Simulation summary

According to LDA, Pb₇C₃ in Imm2 has a calculated band gap of 0.0 eV.
At the PBEsol level, spinel Zr₃N₄ shows a calculated band gap of 0.5 eV. Measurements on Zr3N4 (cubic Th3P4 type, I-43d) find a band gap of 1.6 eV (direct; spectroscopy combined with theory, soft X-ray spectroscopy).
According to vdW-DF-cx, RbGaH₄ in F-43m has a calculated band gap of 4.9 eV.
At the LAK level, LaScSi in P4/nmm shows a calculated band gap of 0.0 eV.
According to HSE06, WNi₂Ag in P4/mmm has a calculated band gap of 0.0 eV.
According to SCAN+rVV10, Cs3Ta2BiO9 in P-3m1 has a calculated band gap of 0.6 eV.
According to HSE06, MgLi₂SnS₄ in I-42m has a calculated band gap of 3.4 eV.
According to HISS, rock-salt GaN in Fm-3m (+4.5% biaxial strain in the (110) plane) has a calculated band gap of 1.7 eV. When unstrained GaN (phase not stated) is measured, the band gap is 3.5 eV (direct, at low temperature).
At the LDA level, L12 FePd₃ (+4.5% biaxial strain in the (110) plane, other dimensions held) shows a calculated band gap of 0.0 eV. In experiments on unstrained FePd3 (Pm-3m), the band gap is 0 eV (a metal, no gap).
At the r²SCAN level, CsGeSbCl₆ in P312 (on the lattice of CsGeSbBr6) shows a calculated band gap of 3.1 eV.
According to PBEsol+D3(BJ), In₂GaAlO₆ in P-6m2 (at 20 GPa) has a calculated band gap of 2.4 eV.
According to HSE06, MgHgZn₂Se₄ in I-42m has a calculated band gap of 1.9 eV.
According to r²SCAN, TaWAs₂ in Imm2 has a calculated band gap of 0.0 eV.
At the r²SCAN level, CsYIn₂I₆ in R3 shows a calculated band gap of 2.6 eV.
At the sX-LDA level, Si2CGe in Fmm2 shows a calculated band gap of 0.0 eV.
At the MS0 level, Nb2TiMo in Fm-3m (on the lattice of Nb2WMo) shows a calculated band gap of 0.0 eV.
According to HSE06+D3(BJ), AuPS₂ in Cm has a calculated band gap of 1.0 eV.
According to MS0, Sr3Lu4O9 in R32 has a calculated band gap of 3.6 eV.
According to HSE06, Ni₂Ir in P-6m2 has a calculated band gap of 0.0 eV.
At the HSE06 level, Bi₂O₂Se in I4/mmm shows a calculated band gap of 1.2 eV.
According to optB88-vdW, ScO₂ in C2/m (+1.5% uniaxial strain along [100]) has a calculated band gap of 3.3 eV.
According to HSE06, Ag₂ZnSiSe₄ in Pc has a calculated band gap of 2.1 eV.
According to GAM, MoSTe in Cm has a calculated band gap of 0.8 eV.
At the r2SCAN+D3(BJ) level, CsRbAlInO₄ in P2/m shows a calculated band gap of 3.1 eV.
At the r2SCAN+SOC level, Y₂Fe₄SiGe₃ in Amm2 shows a calculated band gap of 0.0 eV.
According to r²SCAN, KNaLi2Be4Sb3P in Cm (remark: doubtful: this method may have relaxed the cell to another structure than the given one) has a calculated band gap of 0.6 eV.
According to MVS, Ba2CrO4 in I4/mmm has a calculated band gap of 0.0 eV.
At the r²SCAN level, BaNi₂Sn₂O₇ in I4/mmm (remark: not the ground state) shows a calculated band gap of 1.0 eV.
At the r2SCAN+rVV10 level, NbPtS₃Se in P3m1 shows a calculated band gap of 0.0 eV.
According to HSE06, BeHg₃TeS₃ in R3m (-0.8% uniaxial strain along [1-100]) has a calculated band gap of 1.2 eV.
At the PBEsol level, Mg₃Al₃Sb₃SO₂ in Cm (on the lattice of Cd3Al3Sb3SO2) shows a calculated band gap of 0.0 eV.
At the r2SCAN+SOC level, Nb2Ga3Pd3 in C222 shows a calculated band gap of 0.0 eV.